Simulation summary

Hf<sub>2</sub>CAs (P6<sub>3</sub>/mmc)
functional: HISS
density of states within about 0.2 eV of the Fermi level: 0.334 states/eV per atom

LaTi<sub>2</sub>PdRh (I4mm)
functional: PBEsol
density of states within about 0.2 eV of the Fermi level: 0.825 states/eV per atom
shear modulus (Hill average): 34.29 GPa
Young's modulus (Hill average): 93.72 GPa
elastic constant C11: 184.6 GPa
elastic constant C12: 85.60 GPa
elastic constant C13: 92.33 GPa

HfNbV2C4 (Pmm2)
functional: r²SCAN
density of states within about 0.2 eV of the Fermi level: 0.410 states/eV per atom

Ta<sub>4</sub>C<sub>3</sub>Si (Pmm2), in the unit cell of Mo<sub>4</sub>C<sub>3</sub>Si
functional: HISS+SOC
density of states within about 0.2 eV of the Fermi level: 0.483 states/eV per atom

W<sub>2</sub>AlC (P6<sub>3</sub>/mmc), biaxial ε<sub>∥</sub> = -2.25%, (10-10) plane
functional: r²SCAN+D3(BJ)
density of states within about 0.2 eV of the Fermi level: 0.588 states/eV per atom
energy relative to the unstrained cell: 15.27 meV/atom
mean in-plane stress, positive in tension: -8.592 GPa

TiTaAgC (R3m)
functional: PBEsol
density of states within about 0.2 eV of the Fermi level: 0.523 states/eV per atom
mean Fermi velocity: 1.941 10⁵ m/s
shear modulus (Hill average): 61.64 GPa
Young's modulus (Hill average): 164.5 GPa
elastic constant C11: 302.6 GPa
elastic constant C12: 89.01 GPa

Zr3Te (Pm-3m), on the lattice of Ti3Te
functional: LDA
density of states within about 0.2 eV of the Fermi level: 0.981 states/eV per atom

Co<sub>2</sub>AlSi<sub>2</sub> (P-3m1), biaxial ε<sub>∥</sub> = +1.5%, (10-10) plane
functional: optPBE-vdW
density of states within about 0.2 eV of the Fermi level: 0.310 states/eV per atom
energy relative to the unstrained cell: 6.175 meV/atom
mean in-plane stress, positive in tension: 5.193 GPa

Zr4NiSn (I422), on the lattice of Zr4NiGe
functional: vdW-DF3-opt2
density of states within about 0.2 eV of the Fermi level: 1.071 states/eV per atom

Zr2Cu3In2 (R-3m)
functional: PBEsol
density of states within about 0.2 eV of the Fermi level: 0.628 states/eV per atom
shear modulus (Hill average): 27.47 GPa
Young's modulus (Hill average): 75.80 GPa
elastic constant C11: 156.7 GPa
elastic constant C12: 95.72 GPa
elastic constant C13: 75.49 GPa

CaOs<sub>2</sub>Al<sub>3</sub> (P4/mmm)
functional: r²SCAN+rVV10
density of states within about 0.2 eV of the Fermi level: 0.642 states/eV per atom

Sc<sub>4</sub>AgAl<sub>3</sub> (Pmmm)
functional: rev-vdW-DF2
density of states within about 0.2 eV of the Fermi level: 0.710 states/eV per atom

Ge<sub>6</sub>SiC (P3m1), biaxial ε<sub>∥</sub> = -0.75%, (0001) plane
functional: r²SCAN
density of states within about 0.2 eV of the Fermi level: 0.061 states/eV per atom
energy relative to the unstrained cell: 1.417 meV/atom
mean in-plane stress, positive in tension: -1.553 GPa

MnOsAl (P4/nmm), +1% uniaxial strain along [100]
functional: MS2
density of states within about 0.2 eV of the Fermi level: 0.753 states/eV per atom

LaV<sub>2</sub>Si<sub>2</sub>C (P4/mmm)
functional: BEEF-vdW
density of states within about 0.2 eV of the Fermi level: 0.643 states/eV per atom

CaRh<sub>2</sub>TlGe (I4mm), at 5 gigapascals
functional: PBEsol
density of states within about 0.2 eV of the Fermi level: 0.392 states/eV per atom